Calculations on the etch step (*NH)SiF2(CH3) + HCl(g) → *NH2 + SiClF2(CH3)(g) (HCl breaking the last Si-N back bond) on low-cristobalite SiO2(101) carrying 4.9 single silanol (≡Si–OH) sites per nm² (1.63 nm² surface cell) with r2SCAN+rVV10 (remark: this method missed its lab check on barriers; a higher saddle may lie on the way; the saddle covers only a later part of the step) yield a ΔE‡ relative to the adsorbed reactants of 0.40 eV, a transition-state energy minus the sum of the isolated reactant energies of 0.08 eV and an overall reaction barrier, taken as the greatest climb from any state to a later one on the energy profile including desorption of 0.49 eV.
With RPBE//r2SCAN+rVV10, we obtain for the reaction Si-H* + P(NMe2)3 → Si-P(NMe2)2* + HNMe2 (ligand exchange on a hydrogen-ended surface) on Si(100)-2×1 slab with the dangling bond of every dimer atom saturated by one H (1.18 nm² supercell) (remark: not checked against measurements) a barrier height ΔE‡ referenced to the adsorbed reactant state of 1.37 eV, an energy of the activated complex with the isolated reactants taken as zero of 1.69 eV and an overall barrier for reaction and desorption, taken as the largest uphill energy difference from any earlier to any later state of 1.69 eV.
Calculations on the etch step (*N)HfF3 + HF(g) + H2O(g) → *NH + HfF4(g) + H2O(g) (HF breaking the last Hf-N back bond, with H2O as the proton's relay; once the site has reacted with 2 HF; Hf in place of the reacting Si atom; the site also has a dative bond to *NH2) on β-Si3N4(0001) with 6.0 NH2 and 6.0 NH per nm² (1.50 nm² cell) with RPBE//r2SCAN+rVV10 (remark: r2SCAN+rVV10 missed its lab check on barriers; a higher saddle may lie on the way) yield a ΔE‡ relative to the adsorbed reactants of 1.22 eV, a transition-state energy minus the sum of the isolated reactant energies of 0.51 eV, a reverse activation barrier with respect to the adsorbed final state of 1.51 eV and an overall reaction barrier, taken as the greatest climb from any state to a later one on the energy profile including desorption of 1.22 eV.
Calculations on the etch step (*Ge)2GeF2 + F(g) → (*Ge)GeF3 + *Ge• (F• breaking the Ge-Ge back bond; once the site has reacted with 1 F2) on Ge(100)-(2×1) slab fully F-capped at the dimers, one F per dimer atom (1.28 nm² surface cell) with r2SCAN+rVV10 (remark: this method missed its lab check on barriers; a barrierless path may exist; any barrier to the etchant's arrival is left out; its electronic state is in doubt; no saddle was found; semilocal DFT tends to lower or remove radicals' barriers) yield an activation barrier relative to the initial state of 0.08 eV and an overall barrier (largest rise from any state to a later one) of 0.08 eV.